Calculated properties

Task: estimate the r2SCAN meta-GGA result for Pt$_2$BaAs (space group I$\bar{4}$2d) ([110] axis strained by -3%, remaining dimensions unchanged).
Answer: lowest zone-center optical phonon frequency (negative if imaginary) 14.93 1/cm

Q: What does DFT (PBEsol) give for AlNiRuTa (space group F$\bar{4}$3m) (remark: doubtful: the average over energy may be far from the value at the Fermi level itself, and can even change the other way)?
A: The electronic density of states near the Fermi level (within about 0.2 eV) is 0.820 states/eV per atom.

Q: What does MS-B86bl give for Al$_2$PSb (space group R3m) (under 3 GPa pressure)?
A: The cell volume per atom is 24.1 Å^3/atom.

Q: What does r2SCAN0 give for ZrAs$_2$O$_6$F$_2$ (space group P$\bar{3}$m1)?
A: The calculated smallest valence-to-conduction band gap at the same k-point is 7.049 eV.

Task: estimate the sX-LDA result for gamma-trisilicon tetranitride (space group Fd$\bar{3}$m) (ε$_{biax}$ = +2% in the (111) plane).
Answer: calculated band gap E$_g$ 4.04 eV
When unstrained Si3N4 (c (cubic), Fd-3m) is measured, the band gap is 4.8 eV.

Q: What does DFT (PBEsol) give for SnSe$_3$ (space group P4/mmm) (remark: doubtful)?
A: The electronic density of states near the Fermi level (within about 0.2 eV) is 0.527 states/eV per atom and the average v$_F$ is 9.229 10⁵ m/s.

Task: estimate the r2SCAN meta-GGA result for Ir$_2$Si (space group P$\bar{6}$2m).
Answer: electronic density of states near the Fermi level (within about 0.2 eV) 0.854 states/eV per atom

Q: What does DFT (PBEsol) give for MgNbCu4 (space group F-43m)?
A: The lowest zone-center optical phonon frequency (negative if imaginary) is 97.72 1/cm.

Q: What does DFT (PBEsol) give for AlIr (space group Pm)?
A: The room-temperature resistivity is 24.2 μΩ·cm.

Task: estimate the r2SCAN meta-GGA result for CoRu$_4$Mo (space group R3) (ε$_{biax}$ = -0.8% in the (0001) plane).
Answer: electronic density of states near the Fermi level (within about 0.2 eV) 1.172 states/eV per atom, total energy per atom referenced to zero strain 3.190 meV atom⁻¹ and average in-plane stress (tensile positive) -4.939 GPa

Task: estimate the PET-OMat-S (machine-learned potential) result for Mo6Ge2P (space group P-62m).
Answer: elastic stiffness c44 112.8 GPa, VRH Poisson's ratio 0.330, longitudinal wave velocity of the polycrystalline aggregate 6.020 km s⁻¹, aggregate shear-wave velocity V$_S$ 3.030 km s⁻¹ and Debye temperature from elastic constants 410.4 K

Q: What does r2SCAN meta-GGA give for Pd2Ag2Al (space group I4/mmm) (+4.5% shear strain between [100] and [001]) (remark: without LO-TO splitting)?
A: The maximum zone-center phonon frequency (no LO-TO splitting) is 337 1/cm.

Task: estimate the r2SCAN meta-GGA result for SrPb2Te3 (space group P-3m1).
Answer: conduction-band effective mass 0.20 m0

Q: What does DFT (PBEsol) give for Mg6Te5S (space group P31m)?
A: The cell volume per atom is 31.3 Å^3/atom.

Q: What does DD-RSH-CAM+SOC give for PbZnBeTe$_3$ (space group Cc) (in the BeZnCdTe$_3$ lattice)?
A: The calculated smallest valence-to-conduction band gap at the same k-point is 1.409 eV.

Task: estimate the HSE06+D3 result for BFCl2 (space group Cmcm) (at 1.5 GPa).
Answer: distance from B to its farthest first-shell neighbor 1.319 angstrom and volumetric change -17.08 %

Task: estimate the r2SCAN meta-GGA result for Ca$_3$BaTe$_4$ (space group Cmmm) (remark: doubtful).
Answer: conduction-band effective mass 0.38 m0

Q: What does DFT (PBEsol) give for InCuSb (space group P2$_1$/m)?
A: The ΔE$_f$ is 0.04 eV per atom.

Q: What does r2SCAN meta-GGA give for Ti2NP (space group R3m)?
A: The volumetric mass density is 4.814 g/cm3, the avg. NN distance r$_{NN}$ is 2.216 angstrom, the a is 3.133 angstrom, the cell length c is 17.13 angstrom and the mean distance between the phosphorus site and the 6 closest atoms is 2.495 angstrom.

Q: What does PET-MAD-S 1.6 (machine-learned potential) give for GaIn$_4$P$_4$As (space group Imm2)?
A: The ΔE$_f$ is -0.38 eV per atom.

Task: estimate the HSE06 hybrid DFT result for Zr$_3$CaSr$_2$N$_6$ (space group C2/m).
Answer: volumetric mass density 5.646 g/cm3, avg. NN distance r$_{NN}$ 2.329 angstrom, a 5.790 angstrom, b lattice parameter 10.03 angstrom, cell length c 6.115 angstrom and cell angle beta (conventional cell) 108.4 °

Q: What does DFT (PBEsol) give for Pt$_3$PdTi$_4$Ge$_4$ (space group P$\bar{4}$3m)?
A: The extraordinary minus ordinary refractive index is 0.000.

Task: estimate the r2SCAN meta-GGA result for SrMgCu2Hg2 (space group P-3m1).
Answer: volumetric mass density 8.196 g/cm3, avg. NN distance r$_{NN}$ 2.798 angstrom, a 4.523 angstrom, cell length c 7.322 angstrom and mean distance between the mercury site and the 7 closest atoms 2.808 angstrom

Task: estimate the r2SCAN meta-GGA result for CdMgCa$_{10}$ (space group I4/mmm).
Answer: cell volume per atom 38.6 Å^3/atom